Task: estimate the rev-vdW-DF2 result for solid Ta(C2H6NO)2(NMe2)3 (C2H6NO has SMILES CN(C)[O-]) (molecular crystal, space group P21/c, Z = 4 in the primitive cell).
Answer: density 1.708 g/cm³ and lattice constant along the unique axis 13.050 Å

Task: estimate the r2SCAN+rVV10 result for the noncentrosymmetric orthorhombic Pca2₁ polymorph of HfO₂ ((101)-oriented film, 0% biaxial strain).
Answer: density 10.560 g/cm³ and effective polar phonon frequency 312 cm-1